Task: estimate the r2SCAN+rVV10 result for a freestanding ZrO2 membrane with (001) faces and 6 cation layers, derived from the polar oIII polymorph (Pca2_1) (polar axis c, with 2 × (O added as a peroxide) on each face per 27 Å² cell, faces named by its polarization as cut) (remark: not checked against measurements; the film left that phase as it relaxed, and what it became depends on the search).
Answer: average cation Bader charge in cation layer 1 (counted from the positive polar surface) 2.62 e, average cation Bader charge in cation layer 2 (counted from the positive polar surface) 2.68 e, average cation Bader charge in cation layer 3 (counted from the positive polar surface) 2.68 e, average cation Bader charge in cation layer 4 (counted from the positive polar surface) 2.68 e, average cation Bader charge in cation layer 5 (counted from the positive polar surface) 2.68 e and average cation Bader charge in cation layer 6 (counted from the positive polar surface) 2.62 e

Task: estimate the harmonic transition-state theory on optB88-vdW//rev-vdW-DF2 result for CH2CHCH2(a) → CH2CHCH(a) + H(a) on NiSi(111)-Ni/Si (remark: the same calculation in rev-vdW-DF2 missed its lab check on barriers; the barrier may be too low, as DFT didn't follow the whole path).
Answer: log10 kf(200 °C) in s⁻¹ 0.4, log10 kf(300 °C) in s⁻¹ 2.6, log10 kf(400 °C) in s⁻¹ 4.2 and log10 of the site-normalized backward rate constant in s⁻¹ at unit coverages, 300 °C 4.6

Task: estimate the DFT-HSE06 result for interstitial H near the interface of amorphous Hf0.5Zr0.5O2 on amorphous SiO2 (1.3 Å into the amorphous SiO2 from interface 1, bonded to 1 O at charge +1, bonded to 1 Si at charge -1) (remark: one site in one model; the H stays a proton, with its electrons on the stack's own atoms).
Answer: total spin moment in charge state 0 1 μ_B, minimum bond length at the H atom (H–O bond), charge state 0 0.977 Å, IAO charge of the H atom, charge state 0 0.34 e and largest local magnetic moment by Hirshfeld analysis, on Si, charge state 0 0.52 μ_B

Task: estimate the r2SCAN+rVV10 result for a shorted capacitor of wurtzite AlN (0001) between Ru(0001) electrodes (8 cation planes thick, hcp Ru strained to fit the film, abrupt single-domain model, planes counted from the interface that the polarization points away from) (remark: not checked against measurements).
Answer: mean QTAIM charge of the cations in cation plane 1 2.39 e, mean QTAIM charge of the cations in cation plane 2 2.40 e, mean QTAIM charge of the cations in cation plane 3 2.40 e, mean QTAIM charge of the cations in cation plane 4 2.40 e, mean QTAIM charge of the cations in cation plane 5 2.40 e and mean QTAIM charge of the cations in cation plane 6 2.40 e

Q: What does HSE06 (partly with r2SCAN force constants) + T-matrix and Boltzmann transport give for the O vacancy in rutile tin dioxide in P4_2/mnm (uncharged defects at 1E20/cm3, 300 K, relaxation-time approx.) (remark: the same calculation in r2SCAN missed its lab check; a lower structure may have been missed; this charge state may not be the stable one)?
A: The phonon frequency at 50% thermal conductivity accumulation is 3.2 THz and the phonon mean free path at 50% cumulative thermal conductivity is 31 nm.

Task: estimate the detailed balance with unit sticking on r2SCAN+rVV10//rev-vdW-DF2 result for cyclo[CH2CH2CH2CH2CH2CH2] adsorbed on Ru(0001) (remark: the same calculation in rev-vdW-DF2 missed its lab check on binding energies).
Answer: log10(k_des/s⁻¹) at 200 °C 5.7, log10(k_des/s⁻¹) at 300 °C 7.4 and log10(k_des/s⁻¹) at 400 °C 8.5

Task: estimate the DD-PBE0 on HSE06 geometries result for the vacancy-vacancy pair (V_O–V_Hf) in monoclinic hafnium oxide in P2_1/c (charge -1, spin 1/2, on the O site with 3 Hf at a mean 2.08 Å, about C1 symmetry, nucleus: O with 3 Hf at 2.04 to 2.11 Å, 2.55 Å from the atom with the most spin) (remark: this charge is never the stable one; the sign means little, as η is near 1).
Answer: ¹⁷O quadrupole coupling constant -0.80 MHz

Q: What does HSE06 + Boltzmann transport with a constant relaxation time give for Ga3Re in P4_2/mnm (r2SCAN-optimized geometry) (remark: the same calculation in r2SCAN missed its lab check on Hall coefficients for a constant mean free path)?
A: The ordinary Hall coefficient R0 at 295 K in a weak field parallel to a (negative for electron-like carriers) is 2.98 ×10⁻¹⁰ m³/C, the low-field ordinary Hall coeff. (295 K, B ∥ c, n-type negative) is -28.7 ×10⁻¹⁰ m³/C and the directional mean of the ordinary Hall coefficient for ωcτ ≪ 1 at 295 K (RH < 0 for electrons) is -7.58 ×10⁻¹⁰ m³/C.

Q: What does DFT-HSE06 give for an aluminum-for-silicon substitution (Al_Si) in 4H-silicon carbide (4H polytype, charge 0, spin 1/2, on the hexagonal site of Si, about C1 symmetry, nucleus: Si with 4 C at 1.85 to 1.90 Å, 1.85 Å from the atom with the most spin, mean of 2 alike) (remark: the cell is far too small for this state; sensitive to the k-mesh; the isotropic part lacks core polarization)?
A: The isotropic part of the ²⁹Si hyperfine tensor is 11.6 MHz and the axial spin-dipolar term b of the ²⁹Si A-tensor (A∥ = a_iso + 2b) is -0.30 MHz.

Task: estimate the PBE0-D3(BJ) result for gaseous Se(OiPr)2.
Answer: dipole moment μ 0.61 D, highest occupied molecular orbital (HOMO) energy -6.26 eV, calculated HOMO–LUMO gap 5.70 eV, zero-point vibrational correction 516.7 kJ/mol, standard molar entropy at 298 K 451 J/(mol K) and harmonic wavenumber of the strongest infrared band 1140 cm⁻¹

Q: What does transition-state theory on rev-vdW-DF2//r2SCAN+rVV10 give for the reaction O-H* + O-W(NtBu)2(NMe2)* → (O)2W(NtBu)2* + HNMe2 (later ligand exchange; following O-H* + W(NtBu)2(NMe2)2 → O-W(NtBu)2(NMe2)* + HNMe2; the grafted W is bonded to one O and one OH of the surface) on a-InGaZnO4 with 6.9 OH/nm² (periodic surface cell, 1.16 nm²) (remark: r2SCAN+rVV10 missed its lab check on barriers; one patch of a glass that a learned potential made)?
A: The common logarithm of the reaction rate constant over the barrier (s⁻¹) at T = 100 °C is 1.1, the common logarithm of the reaction rate constant over the barrier (s⁻¹) at T = 200 °C is 3.6, the common logarithm of the reaction rate constant over the barrier (s⁻¹) at T = 300 °C is 5.2 and the common logarithm of the reaction rate constant over the barrier (s⁻¹) at T = 400 °C is 6.3.

Q: What does rev-vdW-DF2 give for the band of the Si-H stretch of SiH3 bonded to Si (2 modes per cell) at the reacting site after the step Si2H6(g) → Si2H5* + H* (at two bonded surface atoms (bare Ge and bare Ge)) on H-terminated Si(110) (apart from the reaction site) (supercell cross-section 1.3 nm²) (remark: the product may have lower forms)?
A: The ⟨d⟩ of the stretching bonds is 1.497 Å.

Q: What does ωB97M-V//PBE0-D3(BJ) give for the gas-phase reaction BiH2(vinyl) → BiH + C2H4 (remark: not checked against measurements; spin-orbit coupling is treated only roughly)?
A: The ΔH(298 K) of reaction is -24.6 kJ/mol, the reaction Gibbs free energy at 298 K and 1 bar is -60 kJ/mol, the reaction Gibbs free energy at 500 K and 1 bar is -84 kJ/mol and the reaction Gibbs free energy at 700 K and 1 bar is -107 kJ/mol.

Q: What does PBE0-D3(BJ)//ωB97X-D3(BJ) give for the gas-phase dissociative ionization e⁻ + YCl3(NHMe2) → YCl3⁺ + HNMe2 + 2 e⁻ (remark: not checked against measurements)?
A: The thermodynamic threshold energy at 0 K is 12.07 eV.

Q: What does scalar-relativistic r2SCAN give for an isolated Mn⁰–Ga⁰ atom pair (lowest state found, classical two-body scattering using the repulsive portion of V(R), COM collision energy) (remark: not checked against measurements)?
A: The momentum-transfer cross section at 100 eV is 3.58 Å², the momentum-transfer cross section at 300 eV is 2.17 Å², the momentum-transfer cross section at 1000 eV is 1.12 Å² and the momentum-transfer cross section at 3000 eV is 0.578 Å².

Q: What does PBE0-D3(BJ)//ωB97X-D3(BJ) give for dissociative electron capture by gaseous BBr2 to give BBr⁻ and atomic bromine (remark: not checked against measurements)?
A: The thermodynamic threshold energy at 0 K is 2.73 eV.

Task: estimate the rev-vdW-DF2 result for the reaction BH2OH* → BH2* + OH* on Mo(321) (remark: not checked against measurements).
Answer: reaction energy with each species adsorbed separately -1.02 eV

Q: What does harmonic transition-state theory on optB88-vdW//rev-vdW-DF2 give for the reaction Ti(N(CH3)2)2Cl* + Al(CH3)3Cl* → Ti(N(CH3)2)2(CH3)Cl* + Al(CH3)2Cl* on Al-terminated Al3Ti(110) (remark: the same calculation in rev-vdW-DF2 missed its lab check on barriers)?
A: The log10 of the forward rate constant in s⁻¹ at 200 °C, per site at unit coverages is -0.3, the log10 of the forward rate constant in s⁻¹ at 300 °C, per site at unit coverages is 1.7 and the log10 of the forward rate constant in s⁻¹ at 400 °C, per site at unit coverages is 3.2.

Task: estimate the ωB97X-D3(BJ) result for the transition state of the gas-phase ligand exchange MoO2Br2 + SiH3N(CH3)2 → MoO2(N(CH3)2)Br + SiH3Br (singlet path).
Answer: length of the developing silicon–bromine bond 2.29 Å and Mayer bond order of the incipient Si···Br bond 0.90

Q: What does ωB97X-D3(BJ) give for the gas-phase reaction HfCpCl3 + C6H5OH → Hf(OC6H5)CpCl2 + HCl (second reactant: a molecular model of a phenolic hydroxyl; surface modeled: an oxidised carbon mask, or a resist)?
A: The internuclear separation of the reacting Hf–Cl bond in the first reactant is 2.35 Å, the first-reactant Mayer bond order for the Hf–Cl bond that undergoes reaction is 1.10, the q(Hf) (Hirshfeld, reactant 1) is 0.56 e, the length of the reacting H–O bond in the second reactant is 0.96 Å and the Mayer bond order (MBO) of the reactive H–O bond in the second reactant is 0.96.

Q: What does DFT-r2SCAN give for Al2O3 in R-3c (corundum-type structure, in shear on (0001) along [2-1-10], other stresses relaxed)?
A: The volumetric strain at a shear strain of 1.4% is 0.0 %, the volumetric strain at a shear strain of 3.5% is 0.1 %, the volumetric strain at a shear strain of 7% is 0.4 %, the volumetric strain at a shear strain of 10.5% is 1.0 %, the volumetric strain at a shear strain of 14% is 1.8 % and the volumetric strain at a shear strain of 17.5% is 3.1 %.

Q: What does rev-vdW-DF2 give for the H-WSTe/WSe2 van der Waals bilayer (AbA CaC, upper layer ordered S-W-Te from the interface) (site letters run upward, cations lowercase and anions uppercase, layers constrained to equal in-plane lattice constants) (remark: not checked against measurements)?
A: The absolute VBM position (referenced to the vacuum above) is -3.803 eV and the conduction band edge with respect to the vacuum level above the slab is -3.268 eV.

Task: estimate the one-shot HSE06 on r2SCAN+rVV10 orbitals and geometries result for a freestanding (100)-oriented rutile TiO2 (P42/mnm) film 6 cation layers thick (2×2 slab model with a 54 Å² cross section, 3 NH3 added to each of its two faces) (remark: not checked against measurements; sensitive to the arrangement of H).
Answer: ionization energy shift with respect to the bare film (referenced to the bulk band edge, average of both faces) -2.85 eV

Q: What does scalar-relativistic r2SCAN give for an isolated F⁰–V⁰ atom pair (lowest-energy electronic solution found, vs. two non-interacting atoms) (remark: not checked against measurements; r2SCAN's free V atom has a configuration that isn't the lowest in CCSD(T))?
A: The energy relative to the separated atoms at R = 1.3 Å is 0.943 eV, the energy relative to the separated atoms at R = 1.4 Å is -2.378 eV and the energy relative to the separated atoms at R = 1.5 Å is -4.291 eV.